(100) tetragonal MgAgCu2 surface (space group I4/mmm), 7.7 Å slab; PET-MAD-S 1.6 (machine-learned potential); γ_surf 1.2 J/m²
Cd2ZnTe3 (space group C2), (100) surface, 13.5 Å film; HSE06; γ_surf 0.2 J/m²
(11-20) trigonal In2Ga2N3As surface (space group P3m1), 5.3 Å slab; r²SCAN; γ_surf 1.0 J/m²
(11-20) rhombohedral Mg3La2Zn3 surface (space group R3m), 7.5 Å slab; HSE06 (remark: doubtful: it includes the strain energy of another functional's geometry); γ_surf 1.0 J/m²
(001) orthorhombic MgYRh surface (space group Pnma), 12.7 Å slab; r2SCAN+SOC; γ_surf 1.3 J/m²
La2AlSi (space group P21/m), (100) surface, 5.8 Å film; WC (remark: doubtful: it includes the strain energy of another functional's geometry); γ_surf 1.1 J/m²
(10-10) hexagonal Ta2Ni3Ge surface (space group P63/mmc), 8.4 Å slab; HSE12 (remark: doubtful: it includes the strain energy of another functional's geometry); γ_surf 2.6 J/m²
(10-11) rhombohedral Ti7Cr6 surface (space group R-3m), 4.1 Å slab; LDA (remark: doubtful: it includes the strain energy of another functional's geometry); γ_surf 2.8 J/m²
AgAlO2 (space group Pna21), (100) surface, 5.3 Å film; PBEsol; γ_surf 0.7 J/m²
(0001) trigonal IrCu2 surface (space group P-3m1), 12.6 Å slab; PET-OMat-S (machine-learned potential); γ_surf 1.8 J/m²
(11-20) hexagonal Ti4GeC2Bi surface (space group P-6m2), 4.7 Å slab; PET-OMat-S (machine-learned potential); γ_surf 1.7 J/m²
(10-10) hexagonal Au5Cu surface (space group P-62m), 12.7 Å slab; PBEsol; γ_surf 1.3 J/m²
(010) orthorhombic Sn2Si3C4Ge surface (space group Imm2), 5.1 Å slab; HSE06 (remark: doubtful: it includes the strain energy of another functional's geometry); γ_surf 1.5 J/m²
(10-10) hexagonal La3Pd2CuAl3 surface (space group P-62m), 6.3 Å slab; HSE06 (remark: doubtful: it includes the strain energy of another functional's geometry); γ_surf 1.1 J/m²
(11-20) rhombohedral BeCd2ZnS4 surface (space group R3m), 9.6 Å slab; PBEsol; γ_surf 0.3 J/m²
(11-20) rhombohedral CoNiCu6 surface (space group R3m), 3.7 Å slab; EAM (force field); γ_surf 1.9 J/m²